Simulation summary

compound  space group  system  method  onset of strong absorption (10 per μm) [eV]  reflectance at 589 nm [%]  refractive index at 589 nm  extinction coefficient at 589 nm  refractive index at 193 nm  extinction coefficient at 193 nm
ordered Cd0.5Zn0.5Se0.25Te0.75  P-4m2  -  HSE06  2.965  23.69  2.889  0.136  1.771  2.060
As4SiS8  F-43m  at 4.5 GPa  PBEsol  1.859  43.55  4.634  1.045  1.264  2.200